Crystal	Case	Theory	Remark	Result
P21/c HfO2 with 6.25% La on the cation sublattice, 1.56% compensating vacancies on the O sublattice and sequential dopant filling of adjacent (010) cation planes (indexed in the polar cell)	Hf30La2O63 supercell, cell shape and volume relaxed to zero stress	r2SCAN+rVV10	-	effective coordination number of La 6.3; mean bond length of La 2.374 Å; effective coordination number of Hf 6.6; mean bond length of Hf 2.125 Å; effective coordination number of O 3.3; mean bond length of O 2.132 Å
La-Mo co-doped m-Hf0.5Zr0.5O2 (P21/c), 12.5 cat% La and 6.25 cat% Mo	fully relaxed, single Hf13Zr13La4Mo2O64 SQS	r2SCAN+rVV10	the monoclinic phase is strongly distorted	effective coordination number of La 6.8; mean bond length of La 2.398 Å; effective coordination number of Hf 6.1; mean bond length of Hf 2.110 Å; effective coordination number of Zr 6.1; mean bond length of Zr 2.126 Å
monoclinic (P21/c) Hf0.25Zr0.75O2 with La on 6.25% of the cation sites and compensating vacancies on 1.56% of the O sites	stress-free, one quasi-random Zr23Hf7La2O63 cell	r2SCAN+rVV10	-	effective coordination number of La 6.2; mean bond length of La 2.364 Å; effective coordination number of Zr 6.6; mean bond length of Zr 2.142 Å; effective coordination number of Hf 6.7; mean bond length of Hf 2.130 Å
HfO2 + 3.12 at.% La + 3.12 at.% P (cation basis), orthorhombic Pbca, antipolar	fully relaxed, single Hf30LaPO64 SQS	r2SCAN+rVV10	-	effective coordination number of La 6.8; mean bond length of La 2.364 Å; effective coordination number of Hf 6.7; mean bond length of Hf 2.130 Å; effective coordination number of P 3.9; mean bond length of P 1.561 Å
Pbcn-phase Hf0.75Zr0.25O2 with La substituting 6.25% of the cations, compensated by O vacancies at 1.56% of O sites	fully relaxed, single Hf23Zr7La2O63 SQS	r2SCAN+rVV10	-	effective coordination number of La 6.1; mean bond length of La 2.386 Å; effective coordination number of Hf 5.7; mean bond length of Hf 2.084 Å; effective coordination number of Zr 5.5; mean bond length of Zr 2.082 Å